Calculated properties

| Crystal | Case | Functional | Remark | Result |
|---|---|---|---|---|
| N$_{2}$O on the fluorinated (111) surface of bixbyite In$_{2}$O$_{3}$ carrying 3.4 bridging F atoms per nm² | coverage 0.56 per nm², intact | r²SCAN+rVV10 | - | deformation energy of the substrate 0.02 eV; E(adsorbate in adsorbed geometry) − E(relaxed free adsorbate) 0.01 eV; adsorbate-slab interaction energy, excluding deformation energies -0.49 eV; non-local van der Waals contribution to the adsorption energy -0.16 eV; ZPE change on adsorption 0.02 eV; harmonic wavenumber of the highest-frequency adsorbate mode 2356 1/cm |
| θ-TaN(0001) with a full layer of NH in the next N sites and adsorbed MoF$_{6}$ | coverage 1.12 per nm², intact | r²SCAN+rVV10 | an idealized termination; a bond of the surface opens | deformation energy of the substrate 4.04 eV; E(adsorbate in adsorbed geometry) − E(relaxed free adsorbate) 2.91 eV; adsorbate-slab interaction energy, excluding deformation energies -8.86 eV; non-local van der Waals contribution to the adsorption energy -0.14 eV |
| AlN(0001) with OH on three of every four top Al atoms and H$_{2}$O on the fourth, with adsorbed CO | coverage 1.00 per nm², intact | r²SCAN+rVV10 | the slab has an unscreened polarization field; the surface is metastable, as it has a lower form | deformation energy of the substrate 0.03 eV; E(adsorbate in adsorbed geometry) − E(relaxed free adsorbate) 0.00 eV; adsorbate-slab interaction energy, excluding deformation energies -0.20 eV; non-local van der Waals contribution to the adsorption energy -0.09 eV; ZPE change on adsorption 0.03 eV; harmonic wavenumber of the highest-frequency adsorbate mode 2193 1/cm |
| Pt(MeCp)Me3 adsorbed on Ge(100)-(2×1), with one OH and one H on each dimer, and every OH on the same side of the row | coverage 0.78 per nm², intact | r²SCAN+rVV10 | - | deformation energy of the substrate 0.07 eV; E(adsorbate in adsorbed geometry) − E(relaxed free adsorbate) 0.04 eV; adsorbate-slab interaction energy, excluding deformation energies -0.80 eV; non-local van der Waals contribution to the adsorption energy -0.47 eV |